Calculated properties

SG4 run on ZnPdMg₅ [P4/mmm, No. 123] finished: minimum optical phonon frequency ω_min at the Γ point (imaginary modes negative) = 99.08 cm^-1
EAM (force field) run on CuPt₈ [I4/mmm, No. 139] finished: VRH shear modulus G = 72.41 GPa, modulus of elasticity (Hill average) = 200.0 GPa, single-crystal elastic constant C11 = 386.7 GPa, single-crystal elastic constant C12 = 205.5 GPa, single-crystal elastic constant C13 = 246.4 GPa, single-crystal elastic constant C33 = 350.4 GPa
PBEsol run on Zn₂YCaGe₂ [P3̄m1, No. 164] finished: single-crystal elastic constant C33 = 72.63 GPa, single-crystal elastic constant C44 = 41.32 GPa, ν_VRH = 0.223, vL (polycrystal) = 4.835 km/s, aggregate shear-wave velocity VS = 2.886 km/s, Debye temperature (elastic) = 348.0 K
vdW-DF run on ScAgMgTe₃ [Cm, No. 8] finished: calculated Eg^dir = 1.404 eV